First-principles data

[r²SCAN on r²SCAN+rVV10 geometries] bare Ru(0001), surface Ru atom (bonded to 9 Ru, and to C of the adsorbate; level with the adsorbate-free surface's top heavy atom; one of 3 alike) beside the adsorbed product of the step NMe2* → NMe* + CH3* (earlier: NMe2 is adsorbed alone), coverage 0.99 per nm² (remark: the product may have lower forms): Bader charge of Ru (ground state) = 0.06 e, Bader charge of Ru (with the core hole, counting its charge) = -0.22 e, range of the initial-state Ru 3d5/2 shifts over the like atoms (highest less lowest) = 0.08 eV
[r²SCAN on r²SCAN+rVV10 geometries] pristine RuAl(110), surface Ru atom (bonded to 6 Al and 4 Ru, and to Cl and Al of the adsorbate; 0.1 Å above the adsorbate-free surface's top heavy atom; one of 2 alike) beside intact adsorbed AlCl3, 1.00 nm⁻² coverage (remark: at best metastable, as a reacted form is lower): Bader charge of Ru (ground state) = -1.80 e, Bader charge of Ru (with the core hole, counting its charge) = -1.55 e